Computed values

| compound | system | theory | length of the shortest H–Hf bond at the defect center in a supercell of 96 lattice sites with single-k-point sampling [Å] | average distance between the defect O and its 3 neighbouring Hf atoms in a supercell of 96 lattice sites sampled at a single k-point [Å] |
|---|---|---|---|---|
| ferroelectric orthorhombic HfO2 | oxygen self-interstitial adjacent to a hydrogen interstitial, charge -3, C1 symmetry | HSE06 at r2SCAN's lattice | 1.917 | 2.059 |